{"formula": "LaFeCN", "sg": "P4/nmm", "case": "at 5 GPa", "xc": "r²SCAN", "atomic volume [Å3/atom]": 12}